{"formula": "4H-carborundum", "case": "N replacing C neighboring As replacing Si, ground-state structure at each charge state q", "xc": "hybrid DFT (HSE06)", "remark": "the pair may not be bound; not checked against measurements", "(+2/+1) charge transition level above the VBM at +1.5% hydrostatic volume change [eV]": 1.716, "thermodynamic transition level ε(+2/+1) relative to the valence band maximum under +2% biaxial strain in the (001) plane [eV]": 1.440, "CTL (+2/+1) from the valence band edge at -1% strain, [100] uniaxial loading, most favourable orientation [eV]": 1.701, "CTL (+2/+1) from the valence band edge at +1% strain, [100] uniaxial loading, most favourable orientation [eV]": 1.664}
{"formula": "zinc-blende gallium monoarsenide", "case": "Ni replacing Ga, ground-state structure at each charge state q", "xc": "hybrid DFT (HSE06)", "remark": "a charge isn't stable at this strain", "(-1/-2) charge transition level above the VBM at +1.5% hydrostatic volume change [eV]": 1.260, "thermodynamic transition level -1/-2 above the valence band edge for +2% biaxial strain on (001), in the most stable defect orientation [eV]": 1.129, "CTL (-1/-2) from the valence band edge at +1% strain, [110] uniaxial loading, most favourable orientation [eV]": 1.251}
{"formula": "zinc-blende ZnS", "sg": "F-43m", "case": "Ag replacing Zn, ground-state structure at each charge state q", "xc": "hybrid DFT (HSE06)", "remark": "not checked against measurements", "(+1/0) charge transition level above the VBM at +1.5% hydrostatic volume change [eV]": 0.021}
{"formula": "monoclinic hafnium(IV) oxide", "case": "Ta replacing Hf neighboring Ca replacing Hf, ground-state structure at each charge state q", "xc": "hybrid DFT (HSE06)", "remark": "the pair may not be bound; the supercell may bias an open shell's anisotropy; not checked against measurements", "(-2/-3) charge transition level above the VBM at +1.5% hydrostatic volume change [eV]": 5.575, "thermodynamic transition level ε(-2/-3) relative to the valence band maximum under -2% biaxial strain in the (001) plane [eV]": 5.789, "thermodynamic transition level ε(-2/-3) relative to the valence band maximum under +2% biaxial strain in the (001) plane [eV]": 5.500, "CTL (-2/-3) referenced to the valence band edge at -1% strain, uniaxial loading along [100] [eV]": 5.701, "CTL (-2/-3) referenced to the valence band edge at +1% strain, uniaxial loading along [100] [eV]": 5.591}